1. α-cristobalite SiO2(101) surface with a single-silanol density of 4.9 nm⁻², reaction O-AlMe(OiPr)* + H → O-AlMe* + iPrOH (ligand's removal by a hydrogen atom; following O-H* + AlMe2(OiPr) → O-AlMe(OiPr)* + CH4; the grafted Al is bonded to one O and one OH of the surface), slab model with a 1.63 nm² lateral cell: RPBE//r2SCAN+rVV10 (remark: not checked against measurements) activation barrier (from the adsorbed state) 0.68 eV, transition-state energy (relative to the separated reactants) 0.77 eV, reverse barrier (from the adsorbed products) 0.54 eV, overall barrier (largest rise from any state to a later one, desorption included) 0.77 eV